{"formula": "cubic SrTiO₃ (Pm-3m) doped with Mo on 12.5% of the Ti sites (2.1×10²¹ cm⁻³)", "case": "non-SOC calculation, ordered array of neutral impurities, host at its undoped r2SCAN lattice constants", "xc": "LAK on r2SCAN geometries", "remark": "not checked against measurements; its carriers are neither clearly free nor bound", "mean energy of the minority-spin Mo d level in the conduction band above the valence band edge [eV]": 4.89, "lower edge of the minority-spin Mo d resonance in the conduction band relative to the valence band maximum [eV]": 4.25, "highest energy of the minority-spin Mo d-like states in the conduction band above the top of the valence band [eV]": 5.35, "fractional occupation of the conduction-band Mo d level in the minority spin channel [%]": 0.0, "fraction of the minority-spin Mo d conduction-band state localized on Mo [%]": 28}